Computed values

Compound, Symmetry, Case, Theory, Remark, Result
Al2O3, Pm, "Cl dopant on an O site (site 8 of 9), substitution level 1/18", r²SCAN, -, total spin moment m_s of the cell 1 μB; maximum local spin moment 0.115 μB
orthorhombic FeSi2, -, "Li dopant on a Fe site (site 1 of 2), substitution level 1/8", MS-B86bl, doubtful: the cell isn't fully relaxed, total spin moment m_s of the cell 1.001 μB; maximum local spin moment 0.277 μB
Mg3WN4, Pmn2_1, "Ta dopant on a W site, substitution level 1/4", PBEsol, -, total spin moment m_s of the cell 0.989 μB; maximum local spin moment 0.138 μB
Mn2SCl2, C2/m, "neutral S on the Mn site, cell size N_atoms = 30", optB88-vdW, -, total spin moment m_s of the cell 4.982 μB; maximum local spin moment 4.441 μB
ordered Rb0.8K0.2H, R-3m, "neutral H vacancy (site 2 of 3), cell size N_atoms = 40", LDA, -, total spin moment m_s of the cell 1 μB; maximum local spin moment 0.174 μB
NaRhSe2, R-3m, "neutral Rh on the Se site, cell size N_atoms = 28", PBEsol, -, total spin moment m_s of the cell 1 μB; maximum local spin moment 0.594 μB
LaTaO4, Cmc21, "Ba substituting for La, 1 in 4", PBEsol+SOC, -, total spin moment m_s of the cell 0.988 μB; maximum local spin moment 0.348 μB; magnitude of the largest atomic orbital magnetic moment 0.006 μB
Ba2TlNbO6, C2/m, "P dopant on an O site (4-fold site), substitution level 1/24", PBEsol, -, total spin moment m_s of the cell 1 μB; maximum local spin moment 0.440 μB